Calculations on a Ga atom (bonded to 4 O; 3.04 Å from the defect) at an O vacancy (charge +2; the missing O was bonded to 1 Ga and 2 Zn; nearest metals Zn at 2.3 Å, Ga at 2.3 Å, Ga at 3.0 Å, Zn at 3.2 Å and Ga at 3.8 Å) in low-density a-InGaZnO4 (ρ = 5.53 g/cm³) with HSE06 on r²SCAN geometries (remark: such values missed their lab check; a learned potential made the glass; includes a lasting rearrangement of the glass) yield a quadrupole coupling C_Q of ⁷¹Ga of -13.0 MHz.
With LAK on r²SCAN geometries, we obtain for a Ga atom (bonded to 4 O; 3.69 Å from the defect) at interstitial H (charge -1; as H on metal; nearest metals Zn at 1.7 Å, In at 1.9 Å, In at 3.0 Å, In at 3.3 Å and Ga at 3.4 Å) in amorphous indium gallium zinc oxide with an atomic ratio of In:Ga:Zn = 3:1:1 (remark: such values missed their lab check; a learned potential made the glass; usually not the lowest form at this charge) a quadrupole coupling C_Q of ⁷¹Ga of 29.2 MHz.
With r²SCAN with semicore states, we obtain for a Ga atom (bonded to 5 O at 1.88 to 2.04 Å) in amorphous indium gallium zinc oxide with an atomic ratio of In:Ga:Zn = 1:3:2 (undefected host, quenched structure no. 7) (remark: such values missed their lab check; a learned potential made the glass) a quadrupole coupling C_Q of ⁷¹Ga of -19.9 MHz.
With HSE06 on r²SCAN geometries, we obtain for a Ga atom (bonded to 4 O at 1.85 to 1.97 Å) (the lower in coupling of 2 such) in amorphous Ga-Zn-O with Ga:Zn = 5:1 (undefected host, quenched structure no. 2) (remark: such values missed their lab check; a learned potential made the glass) a quadrupole coupling C_Q of ⁷¹Ga of -24.9 MHz.
Calculations on a Ga atom (bonded to 4 O at 1.82 to 1.92 Å) in amorphous In-Ga oxide (In:Ga = 1:1) (defect-free, quenched sample 3) with r²SCAN with semicore states (remark: such values missed their lab check; a learned potential made the glass) yield a quadrupole coupling C_Q of ⁷¹Ga of 25.4 MHz.
With LAK on r²SCAN geometries, we obtain for a Ga atom (neighbours O at 1.78, 1.84 and 1.91 Å; H at 1.67 Å; nearest metal Zn at 2.90 Å; 1.67 Å from the defect) at an O vacancy holding one H (charge -1; as H on metal; the missing O was bonded to 2 Ga and 2 Zn; nearest metals Zn at 1.9 Å, Ga at 2.1 Å, Ga at 2.1 Å, Zn at 2.2 Å and Zn at 3.2 Å) in amorphous Ga-Zn-O with Ga:Zn = 1:1 (remark: such values missed their lab check; a learned potential made the glass; metals trap two of the electrons, and in HSE06 such forms are almost never as stable as charge +1; the sign means little, as η is near 1) a quadrupole coupling C_Q of ⁷¹Ga of 21.8 MHz and a field-gradient asymmetry η of 0.99.
With DFT-r2SCAN, we obtain for a Ga atom (bonded to 4 O and 1 H; to 4 O without the defect; 2.15 Å from the defect) at interstitial H (charge -1; as H on metal; nearest metals In at 1.8 Å, Ga at 2.1 Å, Ga at 3.1 Å, Ga at 3.4 Å and Ga at 3.7 Å) in amorphous In-Ga-O with In:Ga = 1:2 (remark: such values missed their lab check; a learned potential made the glass; usually not the lowest form at this charge) a quadrupole coupling C_Q of ⁷¹Ga of 17.5 MHz and a field-gradient asymmetry η of 0.65.
Calculations on a Ga atom (with a share of the trapped electrons; neighbours O at 1.87, 2.00, 2.02 and 2.16 Å; nearest metal Ga at 2.40 Å; 3.44 Å from the defect) at interstitial H (charge -1; as a hydroxyl; nearest metals Ga at 2.5 Å, Ga at 2.5 Å, Ga at 2.6 Å, Ga at 2.7 Å and Ga at 2.7 Å) in Ga2O3 in the amorphous phase with HSE06 on r²SCAN geometries (remark: such values missed their lab check; a learned potential made the glass; metals trap two of the electrons, and in HSE06 such forms are almost never as stable as charge +1; includes a lasting rearrangement of the glass) yield a quadrupole coupling C_Q of ⁷¹Ga of -42.4 MHz and a field-gradient asymmetry η of 0.30.
Calculations on a Ga atom (bonded to 4 O at 1.84 to 1.88 Å) in amorphous In-Ga-O with In:Ga = 3:1 (undefected host, quenched structure no. 4) with DFT-r2SCAN (remark: such values missed their lab check; a learned potential made the glass) yield a quadrupole coupling C_Q of ⁷¹Ga of 17.5 MHz and a field-gradient asymmetry η of 0.28.
With HSE06 on r²SCAN geometries, we obtain for a Ga atom (with a share of the trapped electrons; neighbours O at 1.90, 1.93 and 2.06 Å; nearest metal Zn at 2.67 Å; 3.5 Å from the defect) at an O vacancy holding one H (charge -1; as H on metal; the missing O was bonded to 2 Ga and 1 Zn; nearest metals Ga at 1.6 Å, Zn at 2.0 Å, In at 3.0 Å, Zn at 3.2 Å and Zn at 3.4 Å) in amorphous In-Ga-Zn oxide (In:Ga:Zn = 1:1:2) (remark: such values missed their lab check; a learned potential made the glass; it may ionize in a larger cell; metals trap two of the electrons, and in HSE06 such forms are almost never as stable as charge +1; includes a lasting rearrangement of the glass; the sign means little, as η is near 1) a quadrupole coupling C_Q of ⁷¹Ga of 21.7 MHz and a field-gradient asymmetry η of 0.94.
With LAK on r²SCAN geometries, we obtain for a Ga atom (bonded to 4 O; 2.61 Å from the defect) at interstitial H (charge +1; as a hydroxyl; nearest metals In at 2.3 Å, In at 2.5 Å, In at 2.6 Å, Ga at 2.6 Å and In at 3.2 Å) in amorphous indium gallium zinc oxide with an atomic ratio of In:Ga:Zn = 5:1:3 (remark: such values missed their lab check; a learned potential made the glass) a quadrupole coupling C_Q of ⁷¹Ga of 14.4 MHz.
Calculations on a Ga atom (bonded to 5 O at 1.85 to 1.99 Å) in amorphous In-Ga-Zn oxide (In:Ga:Zn = 2:3:1) (defect-free, quenched sample 2) with r²SCAN with semicore states (remark: such values missed their lab check; a learned potential made the glass) yield a quadrupole coupling C_Q of ⁷¹Ga of -7.4 MHz.
Calculations on a Ga atom (with a share of the trapped electrons; neighbours O at 1.85, 1.94 and 2.01 Å; nearest metal Ga at 2.64 Å; 1.59 Å from the defect) at an O vacancy (charge 0; the missing O was bonded to 1 In and 2 Ga; nearest metals Ga at 1.6 Å, Ga at 1.6 Å, In at 2.1 Å, Zn at 3.2 Å and In at 3.2 Å) in amorphous indium gallium zinc oxide with an atomic ratio of In:Ga:Zn = 2:1:1 with DFT-r2SCAN (remark: such values missed their lab check; a learned potential made the glass) yield a quadrupole coupling C_Q of ⁷¹Ga of -19.7 MHz and a field-gradient asymmetry η of 0.81.
Calculations on a Ga atom (bonded to 5 O; 3.96 Å from the defect) at an O vacancy (charge +2; the missing O was bonded to 4 In; nearest metals In at 2.3 Å, In at 2.3 Å, In at 2.6 Å, In at 2.6 Å and In at 3.3 Å) in amorphous In-Ga-Zn oxide (In:Ga:Zn = 4:2:3) with HSE06 on r²SCAN geometries (remark: such values missed their lab check; a learned potential made the glass) yield a quadrupole coupling C_Q of ⁷¹Ga of 14.1 MHz.